DFT results

crystal	symmetry	functional	remark	highest Γ-point phonon frequency [cm-1]
NaLi2Sb	R3m	GGA-PBEsol	without LO-TO splitting	397